Simulation summary

Formula; Symmetry; Case; Functional; Remark; Result
monoclinic CaNi2In2 (001); C2/m, monoclinic; 9.7 Å thick film; DFT (r2SCAN); -; "mean distance to the nearest neighbour 2.551 Å; distance between the film's outermost nuclei 8.900 Å; shortest distance between two atoms 2.393 Å"
Pt3Ge2Si2; P-1; In substituting for Ge, 1 in 10; DFT (PBEsol); -; density of states within about 0.4 eV of the Fermi level 0.315 states/eV per atom
monoclinic Rb2MgIBr3; C2/m, monoclinic; -; GW (G0W0 from HSE06); -; computed band gap 5.8 eV
Sr4SbTe3; Pm-3m; neutral Sr vacancy (next to 6 Te), 32-atom cell, from the pure elements; DFT (r2SCAN); -; defect formation energy 6.3 eV
ZrTiPd14; P4/mmm; -; hybrid DFT (HSE06); -; density of states within about 0.4 eV of the Fermi level 0.574 states/eV per atom
monoclinic PdAuBi4 (010); P21/c, monoclinic; 3.4 Å thick film; DFT (r2SCAN); -; "mean distance to the nearest neighbour 2.682 Å; distance between the film's outermost nuclei 1.600 Å; shortest distance between two atoms 2.626 Å"
rhombohedral Ca4Ga2Al (10-11); R-3m, rhombohedral; 4.4 Å thick film; DFT (LDA); doubtful: it includes the strain energy of another functional's geometry; surface energy 0.8 J/m²
rhombohedral Ge4S2SeTe (11-20); R3m, rhombohedral; 3.9 Å thick film; PET-OMat-S (machine-learned potential); -; surface energy 0.1 J/m²